Calculated properties

At the DFT (PBEsol) level, the (100) surface of MgRh2Ni (I-4m2) (5.6 Å film) (remark: doubtful) shows a mean density of states in a window of roughly ±0.2 eV centred on EF of 1.423 states/eV per atom.
At the DFT (r2SCAN) level, the (100) surface of BaScP (P4/nmm) (10.5 Å film) shows a mean density of states in a window of roughly ±0.2 eV centred on EF of 1.152 states/eV per atom.
According to r2SCAN+SOC, Ti2Te3 (C2/m) has a mean density of states in a window of roughly ±0.2 eV centred on EF of 0.720 states/eV per atom.
At the rev-vdW-DF2 level, the (010) surface of NbW3Mo (Fmm2) (6.7 Å film) shows a mean density of states in a window of roughly ±0.2 eV centred on EF of 0.986 states/eV per atom.
According to DFT (PBEsol), a V2Ru(001) slab (Cmcm) (thickness t = 10.5 Å) has a mean density of states in a window of roughly ±0.2 eV centred on EF of 1.039 states/eV per atom.
According to OFR2, La6CN2 (P-1) has a mean density of states in a window of roughly ±0.2 eV centred on EF of 0.871 states/eV per atom.
According to DFT (PBEsol), an YHf4Ru5(110) slab (P4/mmm) (thickness t = 4.6 Å) has a mean density of states in a window of roughly ±0.2 eV centred on EF of 0.887 states/eV per atom.
According to DFT (r2SCAN), the (100) surface of Ag4Cu3 (I4mm) (7.1 Å film) (remark: doubtful) has a mean density of states in a window of roughly ±0.2 eV centred on EF of 0.304 states/eV per atom.